Computed values

Calculations on PdSn (P63/mmc) with HSE yield a theoretical band gap of 0.0 eV. When PdSn (B31, Pnma) is measured, the band gap is 0 eV (a metal, no gap).

With HSE12, we obtain for a nanosheet of indium(III) telluride (remark: doubtful) an electron affinity of 3.8 eV.

Calculations on the neutral point defect Arᵢ in monoclinic InAlSe₂ (Cc) (32-atom cell) with GGA-PBEsol yield a largest shift of a host atom of 2.497 Å.

Calculations on monoclinic Ba₂Pt₂In (C2/c) with MACE-MPA-0 (machine-learned potential) (remark: without LO-TO splitting) yield a highest zone-center phonon of 123 cm-1.

Calculations on orthorhombic Sn₃Ge₃N₈ (Imm2) with GGA-PBEsol yield a theoretical band gap of 0.5 eV.

With HSEsol, we obtain for monoclinic PtCu₃Zn (C2/m) a density of states within about 0.2 eV of the Fermi level of 0.224 states/eV per atom.

With GGA-PBEsol, we obtain for the point defect Mn_{Mg} in orthorhombic CaMg₂Rh (Pnma) (1 in 16) a density of states within about 0.4 eV of the Fermi level of 0.501 states/eV per atom, a spin polarisation near the Fermi level of -4.13 %, a net spin moment of the cell of 4.015 μB and a largest spin moment on one atom of 3.773 μB.

With DFT-LDA, we obtain for Mg4GaSn (P4/mmm) a density of states within about 0.4 eV of the Fermi level of 0.332 states/eV per atom.

With GGA-PBEsol, we obtain for the point defect Pb_{Ga} in cubic MgGa₃ (Pm3̄m) (1 in 24) (remark: doubtful) a substitution energy of 0.5 eV.

Calculations on orthorhombic MgAl₃Sc₂Cd₂ (Immm) with GGA-PBEsol yield a formation energy of -0.3 eV/atom.

Calculations on a (010)-oriented surface of monoclinic Ca₃Pd₂Sn₃ (C2/m) (4.6 Å film) with HSE (remark: doubtful: it includes the strain energy of another functional's geometry) yield a surface energy of 1.0 J/m2.

Calculations on a (101)-oriented surface of tetragonal ZrVAg (P4/nmm) (11.8 Å film) with MS-B86bl yield a work function of 3.8 eV.

Calculations on the point defect S_{N} (next to 4 Hf) in orthorhombic LaCuHf₂N₄ (Cmcm) (1 in 16) with HSE yield a substitution energy of 0.2 eV.

Calculations on orthorhombic VMo₂TaS₈ (Pmm2) with HSE06+D3(BJ) (remark: doubtful: the cells may be in different spin or electronic states, so their differences needn't come from the stated change) yield a density of states within about 0.4 eV of the Fermi level of 0.313 states/eV per atom.

Calculations on the neutral point defect Liᵢ in carbon nitride imide (HC₂N₃) (72-atom cell, from the pure elements) with MACE-MPA-0 (machine-learned potential) yield a formation energy of -0.8 eV.

With GGA-PBEsol, we obtain for NbV4In (F-43m) a density of states within about 0.4 eV of the Fermi level of 1.231 states/eV per atom.

Calculations on the (100) surface of K5H4F (Immm) (3.9 Å film) with HISS (remark: doubtful: it includes the strain energy of another functional's geometry) yield a surface energy of 0.3 J/m2.

Calculations on the neutral point defect V_{Cu} in cubic Ti₃Cu₂O (P4₁32) (24-atom cell, from the pure elements) with GGA-PBEsol yield a formation energy of 2.3 eV.

Calculations on BaCaZn4O6 (C2/m) with GGA-PBEsol yield a formation energy of -1.9 eV/atom.

Calculations on a neutral Zn vacancy (site 1 of 2) in SrAg6Zn6 (C2/m) (26-atom cell) with GGA-PBEsol yield a density of states within about 0.4 eV of the Fermi level of 0.338 states/eV per atom.

Calculations on CdHgZnTe3 (P3m1) with WC (remark: doubtful: the gap is so narrow that the bands may be crossed or inverted) yield a theoretical band gap of 0.0 eV.

Calculations on the point defect Cs_{K} (next to 6 Bi and 8 K) in rhombohedral K₅AuBi₂ (R3̄m) (1 in 20) with GGA-PBEsol yield a substitution energy of 0.0 eV.

Calculations on the (10-10) surface of Ti3Ir2Ge3 (P-62m) (12.2 Å film) with DFT-LDA yield a work function of 4.9 eV.

With r²SCAN, we obtain for the point defect Rb_{Ba} in tetragonal BaTeSe₂ (P4mm) (1 in 8) a substitution energy of 2.3 eV.

With TASK, we obtain for Rb substituting for Ba (site 2 of 2) in BaTiO3 (C2221) (1 in 6) a net spin moment of the cell of 1 μB and a largest spin moment on one atom of 0.464 μB.

Calculations on monoclinic Pd₇Al₃ (C2/m) with MACE-MPA-0 (machine-learned potential) (remark: without LO-TO splitting) yield a highest zone-center phonon of 289 cm-1.

Calculations on orthorhombic CeAgSi₂ (Cmcm) with GGA-PBEsol yield a formation energy of -0.5 eV/atom.

Calculations on a (100)-oriented surface of orthorhombic Ag₄Al₃ (Immm) (4.6 Å film) with MACE-MPA-0 (machine-learned potential) yield a surface energy of 0.9 J/m2.

Calculations on the (001) surface of Ni2B (Pnma) (12.5 Å film) with HSE yield a density of states within about 0.2 eV of the Fermi level of 0.377 states/eV per atom.

Calculations on tetragonal SrRuSb₂ (P4/nmm) with r²SCAN yield a theoretical band gap of 0.0 eV.

With HSE, we obtain for monoclinic Ge₄Sn₃Si₃C₆ (Cm) a density of states within about 0.4 eV of the Fermi level of 0.042 states/eV per atom.

Calculations on monoclinic H₂Ti₆O₁₃ (C2/m) with HSE yield a theoretical widest gap near the Fermi level of 4.682 eV and a theoretical gap between filled and empty levels of 4.682 eV.